DFT results

formula & system & theory & remark & energy of the product minus that of the free molecule plus the empty glass [eV] \\
\hline
amorphous ZnSnO3 & reaction Zn-O + H2O → Zn-OH + H-O of one molecule with one Zn-O bond, mean over 3 typical bonds & r2SCAN on r2SCAN+rVV10 geometries & the same calculation in r2SCAN+rVV10 missed its lab check on reaction energies; a learned potential made the glass; the search is unsure in glasses with a metal; the search may have missed a lower form; at some sites the energy may include a settling of the glass & 1.21 \\